Relaxed structures from a DFT study of CO adsorbed on bare Nb(110)

They can include metastable forms and reference structures, such as a clean host or a free molecule. Learned potentials proposed many of the starting structures, and made any amorphous part.

A slab (CNb64O), relaxed in r2SCAN+rVV10 with the first 32 atoms held:
66
Lattice="11.4108 0 0 -3.8036 10.7582 0 0 0 24" pbc="T T F"
Nb 0.951 1.345 5
Nb 3.804 1.345 5
Nb 6.656 1.345 5
Nb 9.509 1.345 5
Nb 0 4.034 5
Nb 2.853 4.034 5
Nb 5.705 4.034 5
Nb 8.558 4.034 5
Nb -0.951 6.724 5
Nb 1.902 6.724 5
Nb 4.755 6.724 5
Nb 7.607 6.724 5
Nb -1.902 9.413 5
Nb 0.951 9.413 5
Nb 3.804 9.413 5
Nb 6.656 9.413 5
Nb 0 0 7.329
Nb 2.853 0 7.329
Nb 5.705 0 7.329
Nb 8.558 0 7.329
Nb -0.951 2.689 7.329
Nb 1.902 2.689 7.329
Nb 4.755 2.689 7.329
Nb 7.607 2.689 7.329
Nb -1.902 5.379 7.329
Nb 0.951 5.379 7.329
Nb 3.804 5.379 7.329
Nb 6.656 5.379 7.329
Nb -2.853 8.069 7.329
Nb 0 8.069 7.329
Nb 2.853 8.069 7.329
Nb 5.705 8.069 7.329
Nb 0.949 1.348 9.641
Nb 6.662 1.341 9.642
Nb 9.515 1.34 9.642
Nb -0.004 4.027 9.63
Nb 8.563 4.03 9.642
Nb 3.809 9.42 9.63
Nb 6.652 9.414 9.641
Nb 3.799 1.345 9.652
Nb 2.866 4.028 9.698
Nb 5.723 4.022 9.695
Nb -0.963 6.737 9.684
Nb 1.904 6.723 9.69
Nb 4.764 6.713 9.698
Nb 7.606 6.728 9.651
Nb -1.911 9.42 9.664
Nb 0.935 9.42 9.685
Nb 2.785 0.041 11.908
Nb 11.373 0.026 11.905
Nb 5.657 0.054 11.89
Nb 4.845 2.59 11.915
Nb 7.684 2.635 11.911
Nb -0.928 2.7 11.877
Nb 1.932 2.666 11.878
Nb 6.781 5.327 11.915
Nb 0.919 5.365 11.929
Nb 9.442 5.406 11.89
Nb 5.737 8.047 11.877
Nb 2.856 8.103 11.929
Nb 8.497 8.119 11.908
Nb 4.752 10.733 11.877
Nb -0.059 8.11 11.96
Nb 3.881 5.324 12.061
C 2.493 6.306 13.17
O 1.41 7.073 13.352

A slab (CNb64O), relaxed in rev-vdW-DF2 with the first 32 atoms held:
66
Lattice="11.4062 0 0 -3.8021 10.7539 0 0 0 23.9904" pbc="T T F"
Nb 0.951 1.345 4.998
Nb 3.803 1.345 4.998
Nb 6.653 1.345 4.998
Nb 9.505 1.345 4.998
Nb 0 4.032 4.998
Nb 2.852 4.032 4.998
Nb 5.703 4.032 4.998
Nb 8.555 4.032 4.998
Nb -0.951 6.721 4.998
Nb 1.901 6.721 4.998
Nb 4.753 6.721 4.998
Nb 7.604 6.721 4.998
Nb -1.901 9.409 4.998
Nb 0.951 9.409 4.998
Nb 3.803 9.409 4.998
Nb 6.653 9.409 4.998
Nb 0 0 7.326
Nb 2.852 0 7.326
Nb 5.703 0 7.326
Nb 8.555 0 7.326
Nb -0.951 2.688 7.326
Nb 1.901 2.688 7.326
Nb 4.753 2.688 7.326
Nb 7.604 2.688 7.326
Nb -1.901 5.377 7.326
Nb 0.951 5.377 7.326
Nb 3.803 5.377 7.326
Nb 6.653 5.377 7.326
Nb -2.852 8.066 7.326
Nb 0 8.066 7.326
Nb 2.852 8.066 7.326
Nb 5.703 8.066 7.326
Nb 0.003 4.04 9.635
Nb 2.848 4.035 9.65
Nb -0.95 6.718 9.648
Nb 1.896 6.724 9.648
Nb 4.75 6.724 9.65
Nb 0.954 9.411 9.649
Nb 3.796 9.405 9.635
Nb 0.96 1.332 9.688
Nb 3.803 1.342 9.657
Nb 9.502 1.346 9.695
Nb 6.644 1.356 9.699
Nb 5.688 4.043 9.696
Nb 8.54 4.037 9.699
Nb 7.607 6.721 9.656
Nb -1.894 9.405 9.669
Nb 6.667 9.405 9.687
Nb 5.675 0.022 11.885
Nb -0.923 2.707 11.932
Nb 1.959 2.662 11.896
Nb 4.642 2.737 11.921
Nb 0.927 5.363 11.882
Nb 3.736 5.423 11.912
Nb 9.475 5.394 11.885
Nb 6.571 5.465 11.921
Nb -2.794 8.03 11.911
Nb 0.034 8.041 11.904
Nb 5.746 8.017 11.897
Nb 2.856 8.093 11.882
Nb -0.899 10.711 11.911
Nb 4.742 10.722 11.934
Nb -3.747 10.715 11.961
Nb 7.526 2.744 12.06
C 8.912 1.762 13.188
O 9.999 0.994 13.379

A slab (CNb64O), relaxed in vdW-DF2 with the first 32 atoms held:
66
Lattice="11.7131 0 0 -3.9044 11.0433 0 0 0 24.636" pbc="T T F"
Nb 0.976 1.381 5.133
Nb 3.905 1.381 5.133
Nb 6.832 1.381 5.133
Nb 9.761 1.381 5.133
Nb 0 4.141 5.133
Nb 2.929 4.141 5.133
Nb 5.856 4.141 5.133
Nb 8.785 4.141 5.133
Nb -0.976 6.902 5.133
Nb 1.952 6.902 5.133
Nb 4.881 6.902 5.133
Nb 7.809 6.902 5.133
Nb -1.952 9.662 5.133
Nb 0.976 9.662 5.133
Nb 3.905 9.662 5.133
Nb 6.832 9.662 5.133
Nb 0 0 7.523
Nb 2.929 0 7.523
Nb 5.856 0 7.523
Nb 8.785 0 7.523
Nb -0.976 2.76 7.523
Nb 1.952 2.76 7.523
Nb 4.881 2.76 7.523
Nb 7.809 2.76 7.523
Nb -1.952 5.521 7.523
Nb 0.976 5.521 7.523
Nb 3.905 5.521 7.523
Nb 6.832 5.521 7.523
Nb -2.929 8.283 7.523
Nb 0 8.283 7.523
Nb 2.929 8.283 7.523
Nb 5.856 8.283 7.523
Nb 0.983 1.369 9.944
Nb 3.904 1.378 9.914
Nb 9.758 1.383 9.946
Nb 2.926 4.143 9.907
Nb 0.004 4.152 9.887
Nb -0.976 6.9 9.904
Nb 1.948 6.905 9.908
Nb 4.879 6.903 9.907
Nb 7.811 6.904 9.913
Nb -1.948 9.659 9.926
Nb 0.977 9.664 9.905
Nb 3.896 9.656 9.887
Nb 6.845 9.659 9.943
Nb 6.826 1.39 9.953
Nb 5.845 4.149 9.953
Nb 8.774 4.143 9.953
Nb 5.83 0.024 12.188
Nb 2.005 2.735 12.204
Nb -0.943 2.793 12.239
Nb 4.782 2.806 12.225
Nb 0.948 5.502 12.19
Nb 9.729 5.537 12.188
Nb 3.844 5.564 12.216
Nb 6.757 5.6 12.225
Nb 5.897 8.24 12.205
Nb -2.877 8.258 12.218
Nb 0.033 8.258 12.209
Nb 2.936 8.316 12.19
Nb -0.937 11.003 12.218
Nb 4.859 11.001 12.241
Nb -3.845 11.002 12.266
Nb 7.745 2.806 12.376
C 9.156 1.807 13.511
O 10.242 1.04 13.723

A slab (CNb64O), relaxed in RPBE with the first 32 atoms held:
66
Lattice="11.5317 0 0 -3.8439 10.8722 0 0 0 24.2544" pbc="T T F"
Nb 0.961 1.359 5.053
Nb 3.844 1.359 5.053
Nb 6.727 1.359 5.053
Nb 9.61 1.359 5.053
Nb 0 4.077 5.053
Nb 2.883 4.077 5.053
Nb 5.766 4.077 5.053
Nb 8.649 4.077 5.053
Nb -0.961 6.795 5.053
Nb 1.922 6.795 5.053
Nb 4.805 6.795 5.053
Nb 7.688 6.795 5.053
Nb -1.922 9.513 5.053
Nb 0.961 9.513 5.053
Nb 3.844 9.513 5.053
Nb 6.727 9.513 5.053
Nb 0 0 7.407
Nb 2.883 0 7.407
Nb 5.766 0 7.407
Nb 8.649 0 7.407
Nb -0.961 2.717 7.407
Nb 1.922 2.717 7.407
Nb 4.805 2.717 7.407
Nb 7.688 2.717 7.407
Nb -1.922 5.436 7.407
Nb 0.961 5.436 7.407
Nb 3.844 5.436 7.407
Nb 6.727 5.436 7.407
Nb -2.883 8.155 7.407
Nb 0 8.155 7.407
Nb 2.883 8.155 7.407
Nb 5.766 8.155 7.407
Nb 0.002 4.085 9.736
Nb -0.96 6.792 9.749
Nb 3.836 9.509 9.736
Nb 0.968 1.348 9.79
Nb 3.843 1.356 9.76
Nb 6.719 1.367 9.799
Nb 9.608 1.361 9.794
Nb 2.88 4.079 9.752
Nb 5.753 4.086 9.799
Nb 8.639 4.08 9.799
Nb 1.917 6.798 9.751
Nb 4.803 6.797 9.752
Nb 7.691 6.797 9.759
Nb -1.917 9.509 9.77
Nb 0.964 9.514 9.75
Nb 6.738 9.509 9.789
Nb 5.741 0.022 11.993
Nb 1.98 2.691 12.008
Nb 4.696 2.763 12.03
Nb 0.935 5.421 11.991
Nb 3.782 5.479 12.023
Nb 6.647 5.525 12.03
Nb 9.58 5.451 11.993
Nb -2.83 8.126 12.021
Nb 0.032 8.131 12.015
Nb 5.809 8.107 12.009
Nb 2.887 8.184 11.991
Nb -0.917 10.832 12.021
Nb -0.94 2.732 12.053
Nb -3.791 10.836 12.072
Nb 4.797 10.847 12.055
Nb 7.625 2.762 12.181
C 9.008 1.783 13.318
O 10.091 1.018 13.546
